Simulation summary

Calculations on the reaction GeCl4 → GeCl3* + Cl* (opening one of the surface's Si-O bonds) on dried a-SiO2 with strained, exposed Si sites and 1.4 free OH/nm² (1.45 nm² cell) with HSE06-D3(BJ)//r2SCAN+rVV10 (remark: r2SCAN+rVV10 missed its lab check on barriers; one patch of a glass that a learned potential made; the slab has a lower form) yield an activation barrier (from the adsorbed state) of 0.61 eV and a transition-state energy (relative to the separated reactants) of -0.11 eV.